Simulation summary

| Crystal | Symmetry | Theory | Computed E_gap [eV] | measured |
|---|---|---|---|---|
| tetragonal strontium stannate | I4/mcm | HSE | 3.59 | SrSnO3 (Pnma): optical gap 3.88 eV (298 K, direct allowed, undoped sample, UV-visible absorption) |